crystal; system; functional; remark; result
bond scission of adsorbed CH3OH that gives CH2OH* and H* on iridium (100); -; harmonic transition-state theory on rev-vdW-DF2; this method missed its lab check on barriers; "log10 of the rate constant of the forward reaction in s⁻¹ at 200 °C 7.7; log10 of the rate constant of the forward reaction in s⁻¹ at 300 °C 8.4; log10 of the rate constant of the forward reaction in s⁻¹ at 400 °C 8.9; log10 k_b (s⁻¹ per site, unit coverages) at 300 °C 4.0; log10 γ at 300 °C, γ = reaction probability per gas-surface collision -1.6"
RhCl(PF3)2(ads) → RhCl(PF3)(ads) + PF3(ads) on Zn-covered Rh(111), initial Zn coverage 15.9 atoms nm⁻²; 1.57 nm² of surface per periodic cell; harmonic transition-state theory on RPBE//rev-vdW-DF2; "it may split as it lands; no saddle was found on the path; may be too fast, as any rise to the separated fragments isn't counted"; "log10 of the rate constant of the forward reaction in s⁻¹ at 200 °C 4.6; log10 of the rate constant of the forward reaction in s⁻¹ at 300 °C 6.5; log10 of the rate constant of the forward reaction in s⁻¹ at 400 °C 7.9"